The (001) surface of W2Cr (Cmcm) (8.7 Å film) was studied in LDA (remark: doubtful: it includes the strain energy of another functional's geometry), where its surface energy γ equals 3.57 J m⁻².

Within HSE, an AgPSe(100) slab (Pnma) (12.3 Å film) (remark: doubtful: it includes the strain energy of another functional's geometry) is found to have a surface energy γ of 0.15 J m⁻².

a Ba₂O₂S₂Si(010) slab (P2₁/m) (15.1 Å film) was studied in HSE, where its surface energy γ equals 0.45 J m⁻².

The (110) surface of MgRu2Al3 (P4/mmm) (8.7 Å film) was studied in r2SCAN+D3(BJ)-ATM+SOC, where its surface energy γ equals 2.03 J m⁻².

The (110) surface of PdAu4Ag4 (I4/mmm) (12.2 Å film) was studied in vdW-DF-cx (remark: doubtful: it includes the strain energy of another functional's geometry), where its surface energy γ equals 1.35 J m⁻².

a NbRh(101) slab (P4/mmm) (4.6 Å film) was studied in LDA (remark: doubtful: it includes the strain energy of another functional's geometry), where its surface energy γ equals 2.47 J m⁻².

Within SevenNet-l3i5 (machine-learned potential), the (110) surface of V5Cr3 (P4/mmm) (8.2 Å film) is found to have a surface energy γ of 2.68 J m⁻².

a Ca₂SrTe₃(112̄0) slab (P3̄m1) (13.6 Å film) was studied in HSE, where its surface energy γ equals 0.62 J m⁻².

Within SevenNet-l3i5 (machine-learned potential), the (0001) surface of MgPd6Ga8 (R-3) (10.3 Å film) is found to have a surface energy γ of 0.85 J m⁻².

Within r²SCAN, the (110) surface of CaPdBi (F-43m) (7.1 Å film) is found to have a surface energy γ of 0.78 J m⁻².

Within GGA-PBEsol, a PtSi₂Ti(010) slab (Pmn2₁) (16.7 Å film) is found to have a surface energy γ of 1.77 J m⁻².

a Ga₂HfZr(110) slab (I4₁md) (8.1 Å film) was studied in HISS (remark: doubtful: it includes the strain energy of another functional's geometry), where its surface energy γ equals 1.90 J m⁻².

Within PET-MAD-S 1.6 (machine-learned potential), an AuCdRbS₂(001) slab (Pcca) (13.9 Å film) is found to have a surface energy γ of 0.58 J m⁻².

Within MACE-MPA-0 (machine-learned potential), the (010) surface of NaBi2NbO6 (P21/c) (6.0 Å film) is found to have a surface energy γ of 0.44 J m⁻².

a Bi₂O₇Si₂(110) slab (C2/m) (5.6 Å film) was studied in r2SCAN+D3(BJ)-ATM, where its surface energy γ equals 0.83 J m⁻².

Within LDA, a H₆IrK₂Na(110) slab (Fm3̄m) (5.7 Å film) (remark: doubtful: it includes the strain energy of another functional's geometry) is found to have a surface energy γ of 0.47 J m⁻².

a NiRb₂S₂(100) slab (Immm) (10.3 Å film) was studied in GGA-PBEsol, where its surface energy γ equals 0.70 J m⁻².

The (11-20) surface of InGaNAs (R3m) (7.4 Å film) was studied in HSE (remark: doubtful: it includes the strain energy of another functional's geometry), where its surface energy γ equals 0.18 J m⁻².

a MnMoNbTa(110) slab (P4mm) (11.0 Å film) was studied in GGA-PBEsol, where its surface energy γ equals 2.89 J m⁻².

Within MEAM (force field), the (11-20) surface of Pt3Cu4 (R3m) (6.7 Å film) is found to have a surface energy γ of 1.76 J m⁻².

Within GGA-PBEsol, the (11-20) surface of hcp Sn (P63/mmc) (10.1 Å film) is found to have a surface energy γ of 0.50 J m⁻². In experiments on Sn (phase not stated), the mean surface energy is 0.685 J/m² (at high temperature, zero creep).

a Cu₅In(101̄0) slab (P6̄2m) (7.9 Å film) was studied in HISS (remark: doubtful: it includes the strain energy of another functional's geometry), where its surface energy γ equals 1.46 J m⁻².

Within MACE-MPA-0 (machine-learned potential), the (110) surface of Cd4SnS5 (I4/mmm) (10.9 Å film) is found to have a surface energy γ of 0.20 J m⁻².

a Ge₃SeSn₂Te₄(100) slab (Imm2) (4.2 Å film) was studied in r²SCAN, where its surface energy γ equals 0.20 J m⁻².